{"formula": "ordered CdTe0.75S0.25", "sg": "No. 25", "case": "(001)-oriented surface, terminated by half a plane of Cd, with TeS beneath, from the bulk band edges", "xc": "HSE06", "VBM depth below vacuum [eV]": 5.52}
{"formula": "CsUVO6", "sg": "No. 14", "case": "(001)-oriented surface, O-terminated, with O and U beneath, from the bulk band edges", "xc": "HSE06", "VBM depth below vacuum [eV]": 7.10}
{"formula": "Cs2RbCo(CN)6", "sg": "P21/c", "case": "(10-1) surface, ending in N (out of CN2) over CN (out of CN2) and N, from the bulk band edges", "xc": "r²SCAN", "VBM depth below vacuum [eV]": 7.59}
{"formula": "ilmenite-type LiNbO3", "sg": "R-3", "case": "(0001) surface, ending in Li over 3 O, from the bulk band edges", "xc": "r²SCAN", "VBM depth below vacuum [eV]": 6.97}